DFT results

Crystal; Symmetry; Case; Method; Remark; Result
Ti on the Ni site at the (101) twin boundary in MnP-type NiSi; -; on the Ni site under the strongest compression, 1 solute/1.01 nm²; r²SCAN; not checked against measurements; solute binding energy relative to a substitutional site in bulk NiSi, negative if bound 0.60 eV
gas-phase reaction SiF2(CH3)2 → SiF2(CH2)(CH3) + H; -; -; a collision-limit estimate on ωB97M(2)//PBE0-D3(BJ) with Lindemann falloff; not checked against measurements; common logarithm of an upper bound to k in s⁻¹ at 300 °C, N2 bath gas at 100 Pa -21.8
H-terminated Si(001)-(2×1) except at the reaction site; -; reaction SiH3CH3(g) → SiH2CH3* + H* (dissociative adsorption) at the two atoms of one dimer (bare Ge and bare Ge), 2.36 nm² surface cell; RPBE//r2SCAN+rVV10; r2SCAN+rVV10 missed its lab check on barriers; "ΔE‡ (from the adsorbed state) 0.66 eV; apparent activation energy (TS relative to the separated reactants) 0.70 eV; activation energy for the back reaction 1.74 eV; energetic span of the reaction path (largest rise from any state to a later one) 0.70 eV"
oxygen vacancy near the a-Al2O3/a-InGa3Zn2O8 interface; -; 5.2 Å from interface 1 in a-Al2O3, coordinated by 4 Al; TASK; "one site in one model; shallow levels aren't counted; a lower structure may be missing"; stable defect charge from VBM to CBM of amorphous InGa3Zn2O8 2 e
amorphous In-Ga-O with In:Ga = 3:1; -; "O atom (bonded to 2 In and 1 Ga; 2.88 Å from the defect) at an O vacancy holding one H (charge -1; as H on metal; the missing O was bonded to 3 In and 1 Ga; nearest metals Ga at 1.6 Å, In at 2.3 Å, In at 2.6 Å, In at 3.0 Å and In at 3.6 Å)"; r²SCAN; "such values missed their lab check; a learned potential made the glass; it may ionize in a larger cell; metals trap two of the electrons, and in HSE06 such forms are almost never as stable as charge +1"; "¹⁷O QCC (C_Q) 4.53 MHz; η_Q 0.63"
the reaction cyclo[CH2CH2CH2CH2CH]* → cyclo[CH2CH2CH2CHCH]* + H* on Si-terminated ZrSi2(021) (axes c < a < b); -; -; rev-vdW-DF2; this method missed its lab check; forward barrier E_a,fwd, referenced to the adsorbed reactant 1.42 eV
α-quartz SiO2; -; defect pair of a carbon dopant on an oxygen site and a magnesium dopant on a silicon site (C_O–Mg_Si), charge 0, spin 1, about C1 symmetry, nucleus: O with 1 C at 1.35 Å, 1 Si at 1.69 Å and 1 Mg at 2.13 Å, 1.35 Å from the atom with the most spin; r2SCAN on HSE06 geometries; the ground state is unsure; "electric quadrupole interaction constant eQV_zz/h of O-17 -8.54 MHz; ∫(ρ↑ − ρ↓) dV over the atom's Voronoi cell 0.177 electrons"
monoclinic HfO2; P21/c; C on O's site next to S on O's site, charge -2, on the O site with 4 Hf at 2.14 to 2.25 Å and the O site with 3 Hf at 2.04 to 2.14 Å; r²SCAN; such values missed their lab check; initial-state O 1s core-level binding-energy shift relative to the perfect crystal (single atom 4.0 Å from the defect center, highest value among 3 inequivalent sites at that distance) -0.36 eV
aqueous species Co(CH4N2S)(H2O)5²⁺; -; "octahedral, quartet, ligand bound by 1 S; ligand, in any protonation state: thiourea"; B3LYP-D4/C-PCM with 12 explicit outer waters; a structure keeps a stray imaginary mode; "mean coordination bond length ⟨Co–S_lig⟩ 2.456 Å; average Co–OH₂ bond length 2.159 Å; number of hydrogen bonds donated to outer-sphere water molecules 11; number of hydrogen bonds accepted from outer-sphere water molecules 3"
H-Si(110) surface with each top Si atom singly terminated; -; "etch step (*Si)SiF3 + HF(g) → *SiH + SiF4(g) (HF breaking the last Si-Si back bond; once the site has reacted with 2 HF), 1.25 nm² surface cell"; HSE06-D3(BJ)//r2SCAN+rVV10; "r2SCAN+rVV10 missed its lab check on barriers; may include the relief of strain in an etched pit"; E_a,rev (from adsorbed products) 4.19 eV
GaN (wurtzite), Be content 4.17% and Ti content 4.17% of cation sites; -; 0 GPa, Ga44Be2Ti2N48 quasirandom supercell, single configuration, one polar domain; HSE06; not checked against measurements; "elastic tensor component C11 359 GPa; elastic tensor component C12 133 GPa; elastic tensor component C13 101 GPa; elastic tensor component C33 387 GPa; elastic tensor component C44 98 GPa"
Ta(CH3)3Cl2 + Si2H6 → TaH(CH3)2Cl2 + CH3SiH2SiH3 (gas-phase ligand exchange); -; -; transition-state theory with Eckart tunneling on ωB97M-V//ωB97X-D3(BJ); not checked against measurements; "log₁₀ of the rate coefficient in cm³ molecule⁻¹ s⁻¹ at 100 °C in the high-pressure limit -31.7; log₁₀ of the rate coefficient in cm³ molecule⁻¹ s⁻¹ at 200 °C in the high-pressure limit -28.2; log₁₀ of the rate coefficient in cm³ molecule⁻¹ s⁻¹ at 300 °C in the high-pressure limit -25.9; log₁₀ of the rate coefficient in cm³ molecule⁻¹ s⁻¹ at 400 °C in the high-pressure limit -24.3"
vacuum-separated ZrO2 (101) slab containing 2 cation planes and constructed from the tetragonal structure (space group P42/nmc); -; 4 oxygen per 45 Å² of each face exchanged for 2 fluorine apiece, indices for lattice parameters 3.6, 3.6 and 5.2 Å; LDA on r2SCAN+rVV10 geometries; "not checked against measurements; the film left that phase as it relaxed, and what it became depends on the search; the phase may yet survive in DFT"; "surface excess energy per unit area, averaged over the top and bottom surfaces and referenced to the crystal and free HF and H2O at 0 K -1.242 J/m2; E_form referenced to monoclinic P21/c bulk and free molecular HF and H2O at 0 K -826.8 meV per cation; formation energy of the F-substituted slab from the clean slab and HF with loss of H2O, per O replaced by 2 F (negative if favourable) -1.848 eV; unsigned vacuum potential jump ΔV_vac between opposite faces 0.00 eV"
gas-phase reaction Al(tBu)3 + HF → Al(tBu)2F + isobutane; -; -; CCSD(T)//PBE0-D3(BJ); -; ΔH_298K for the reaction -221.5 kJ/mol
aqueous conversion of [Zr(H2NSO3)(OH)3(H2O)3] (capped octahedral, singlet, ligand bound by 1 sulfuryl O) to [Zr(H2NSO3)(OH)3(H2O)2] (octahedral, singlet, ligand bound by 1 sulfuryl O); -; "balanced by liquid water; ligand, in any protonation state: sulfamate"; ωB97M-V/SMD//B3LYP-D4 with 12 explicit outer waters and a learned potential's vibrations; "not checked against measurements; unsure by about 10 kJ/mol"; standard Gibbs energy change at 25 °C 9.0 kJ/mol
wurtzite GaN; P63mc; Mo on Ga's site, in its lowest form at each charge; r²SCAN; not checked against measurements; "triple donor level (+3/+2) above E_v 0.45 eV; linear pressure coefficient of ε(+3/+2) − E_VBM -16 meV/GPa; pressure coefficient of the (+3/+2) transition level relative to the conduction band, as depth below the CBM 51 meV/GPa"
Ru(0001) (clean surface); -; "HfCl4 adsorbed on a full inhibitor layer of 3-hexyne (bound by hexyne → C6H9* + ½ H2; 3.2 per nm²), 1.57 nm² supercell"; r2SCAN+rVV10; -; "closest Hf···H contact, Hf of the molecule to H of an inhibitor 2.84 Å; vertical position of the precursor's Hf atom relative to the topmost non-hydrogen atom of the unperturbed layer, positive above 2.5 Å; net charge of the adsorbed molecule by Bader charge analysis -0.01 e"
amorphous In-Ga oxide (In:Ga = 1:1); -; "O atom (bonded to 3 In and 1 Ga; 2.54 Å from the defect) at an O vacancy holding one H (charge +1; as H on metal; the missing O was bonded to 1 In and 3 Ga; nearest metals Ga at 1.8 Å, In at 2.0 Å, Ga at 2.5 Å, Ga at 2.7 Å and Ga at 3.0 Å)"; LAK on r2SCAN geometries; "such values missed their lab check; a learned potential made the glass"; ¹⁷O QCC (C_Q) -2.46 MHz
m-phase Hf0.5Zr0.5O2 (P21/c) with a silicon content of 3.12% of all cations; -; cell and ions relaxed to zero stress, single Zr16Hf15SiO64 SQS cell; r²SCAN; not checked against measurements; ΔE relative to the polar Pca2_1 phase -52.2 meV per formula unit
loss of Cl⁻ from AsClBr2 on gas-phase electron attachment to leave neutral AsBr2; -; -; CCSD(T)//ωB97X-D3(BJ); not checked against measurements; thermochemical threshold E_th(0 K) -0.47 eV
CdTe; F-43m; As on Te's site at the coherent twin boundary on (111), a rotation twin, charge -1; r²SCAN; not checked against measurements; "dopant segregation energy at the site closest to the fault plane, taken from the side of the polar fault with the lower dopant energy, negative values meaning segregation is favored 0.017 eV; dopant segregation energy at the most favorable site near the fault, taken from the side of the polar fault with the lower dopant energy, negative values meaning segregation is favored 0.008 eV"
reaction CO* → C* + O* on Al/Ni-terminated NiAl(110) precovered with 4.3 CO per nm²; -; surface cell area 0.94 nm²; rev-vdW-DF2; -; "C-O bond length in the transition state (breaking bond) 1.76 Å; magnitude of the TS imaginary frequency with the slab atoms held fixed 445 1/cm; net Bader charge of the adsorbate at the transition state -2.25 e; zero-point energy correction to the forward activation energy -0.06 eV"
Cu(111) (clean surface); -; "HfI4 adsorbed on a full inhibitor layer of ethanol (bound by EtOH → C2H5O* + ½ H2; 4.7 per nm²), 1.48 nm² supercell"; rev-vdW-DF2//r2SCAN+rVV10; not checked against measurements; energy change on adsorption of the intact molecule (negative if bound) -0.42 eV
amorphous WO3, OH coverage 4.1 nm⁻² (native WOx model); -; "MoCl5 adsorbed on a full inhibitor layer of bis(dimethylamino)dimethylsilane (bound by SiMe2(NMe2)2 + 2 H* → SiC4H13N* + C2H7N; 2.0 per nm²), less one molecule per cell,, 1.46 nm² supercell, gas pressure 10 Pa"; transition-state theory on r2SCAN+rVV10; "not checked against measurements; one patch of a glass that a learned potential made; with estimated vibrations"; common logarithm of the fraction of sites occupied by the intact molecule at equilibrium at 400 °C, disregarding reactions -0.3
the gas-phase dissociative electron attachment e⁻ + Sb(OH)3 → Sb(OH)2 + OH⁻; -; -; ωB97M-V//ωB97X-D3(BJ); not checked against measurements; thermochemical threshold E_th(0 K) 2.11 eV
alpha-Al2O3; R-3c, rhombohedral; phosphorus dopant on an oxygen site (P_O), charge 0, spin 1/2, about C2 symmetry, nucleus: P with 4 Al at 2.12 to 2.24 Å, part of the defect and with the most spin; HSE06; -; "∫(ρ↑ − ρ↓) dV over the atom's Voronoi cell 0.636 electrons; spin-up minus spin-down s occupation in the atom's PAW sphere 0.012 electrons; p-projected spin magnetization within the atom's PAW sphere 0.399 electrons; integrated d spin density inside the atomic PAW sphere 0.004 electrons"
antipolar orthorhombic (Pbca) Hf0.5Zr0.5O2 with Al on 3.12% of the cation sites and Ta on 3.12% of the cation sites; -; stress-free, one quasi-random Hf15Zr15AlTaO64 cell; LDA; not checked against measurements; ΔE relative to the polar Pca2_1 phase -11.9 meV per formula unit
HfSiO4; I41/amd; Ti on Hf's site next to interstitial H, charge +1, C1 symmetry, local vibrational mode: the 3rd highest of 4, a bend or wag of H across its bond to O, in a phonon gap; r²SCAN; its lab check passed, but had no case like this; ¹⁶O → ¹⁸O isotope shift of the harmonic frequency for an O atom 0.99 Å from the defect H atom -11.0 1/cm
gas-phase dissociative ionization e⁻ + Sn(CH2SiMe3)Cl3 → SnCl3⁺ + CH2SiMe3 + 2 e⁻; -; -; B2GP-PLYP-D3(BJ)//ωB97X-D3(BJ); not checked against measurements; thermochemical threshold E_th(0 K) 11.72 eV
skutterudite-type NiSb3; -; structure optimized with r2SCAN; PBEsol; -; average carrier speed at the Fermi level 4.95 ×10⁵ m/s
Si0.5Ge0.5(100)-(2×1), with one H on each dimer atom versus amorphous SiO2 with 4.1 OH per nm²; -; "initial uptake of tricarbonyl(trimethylenemethane)ruthenium after the inhibitor (dimethylamino)trimethylsilane (100 Pa; a full layer wherever it stays), precursor partial pressure 10 Pa"; transition-state theory on rev-vdW-DF2//r2SCAN+rVV10 (no better than guessing on published processes); "this method missed its lab check on sticking probabilities; first steps on ideal surfaces, not a film's selectivity; one patch of a glass that a learned potential made; the limits are for a further step that takes 1 s or no time; the reference surface relaxed to a lower form; the slab has a lower form; this approach missed its lab check on selectivity; uptake on H-terminated SiGe is rough; uptake on SiO2 is rough"; "lower bound of the base-10 logarithm of the relative uptake rate on hydrogen-terminated SiGe versus SiO2 at 150 °C 19.2; lower bound of the base-10 logarithm of the relative uptake rate on hydrogen-terminated SiGe versus SiO2 at 250 °C 15.7; upper limit of log10(uptake rate on H-terminated SiGe / uptake rate on SiO2) at 150 °C 24.4; upper limit of log10(uptake rate on H-terminated SiGe / uptake rate on SiO2) at 250 °C 21.2"
InGaZnO4; P2/m, monoclinic; defect pair of a nitrogen dopant on an oxygen site and a vacant zinc site (N_O–Va_Zn), Ga and Zn ordered in rows, charge -2, spin 1/2, on the O site with 2 Ga and 2 Zn at a mean 2.03 Å, about Cs symmetry, nucleus: O with 1 Zn at 2.13 Å and 3 In at 2.14 Å, 2.9 Å from the atom with the most spin; r2SCAN on HSE06 geometries; -; "electric quadrupole interaction constant eQV_zz/h of O-17 1.17 MHz; ∫(ρ↑ − ρ↓) dV over the atom's Voronoi cell 0.016 electrons"